Simulation summary

r2SCAN with HSE06 band edges gives a Sb-on-Zn antisite in ZnSb2O6 [P42/mnm, #136] (in the growth limit that most favours this defect) (remark: further charges may be stable) a defect formation energy at the valence band maximum (q = +3) of -6.29 eV.
r2SCAN+rVV10 with HSE06 band edges predicts that a P monovacancy in BaCaZnP2 [Cmc21, #36] (under growth conditions most conducive to the defect, on the 4a site at (0, 0.45, 0.51)) (remark: further charges may be stable) has a defect formation energy at the valence band maximum (q = +2) of -0.01 eV, a defect formation energy at the valence band maximum (q = +1) of 0.45 eV and a defect formation energy at the valence band maximum (q = 0) of 1.63 eV.
r2SCAN+rVV10 with HSE06 band edges predicts that substitutional N on the S site in stannite Ag2CdSnS4 (in the growth limit that most favours this defect) has a defect formation energy at the valence band maximum (q = +1) of 4.17 eV, a defect formation energy at the valence band maximum (q = 0) of 3.50 eV and a defect formation energy at the valence band maximum (q = -1) of 4.31 eV.
r2SCAN+rVV10 with HSE06 band edges predicts that the H interstitial in ordered Cd0.5Zn0.5Se [R3m, #160] (in the growth limit that most favours this defect) has a defect formation energy at the valence band maximum (q = +1) of 0.80 eV and a defect formation energy at the valence band maximum (q = -1) of 3.42 eV.